Simulation summary

* LuBiO₄ (C2/c): PBEsol bulk modulus B 144 GPa